Calculated properties

Compound; Symmetry; System; Functional; Result
CuPt2Co; R3m, No. 160; -; rSCAN; "near-Fermi-level density of states (DOS, window half-width ≈ 0.2 eV) 0.657 states/eV per atom; mean carrier speed at the Fermi energy 4.937 10⁵ m/s; DOS spin polarization near E_F -43.16 %; largest local magnetic moment (spin contribution) 2.051 Bohr magnetons"
NbSnSr2O6; P4/mmm, No. 123; -; PBE; near-Fermi-level density of states (DOS, window half-width ≈ 0.2 eV) 0.286 states/eV per atom
Zn3P2; Pn-3m; -; PBEsol; near-Fermi-level density of states (DOS, window half-width ≈ 0.2 eV) 0.126 states/eV per atom
InAgRe2; P4/mmm, No. 123; same cell size and shape as Re2AgAl; r2SCAN+rVV10; "near-Fermi-level density of states (DOS, window half-width ≈ 0.2 eV) 0.839 states/eV per atom; mean carrier speed at the Fermi energy 4.151 10⁵ m/s"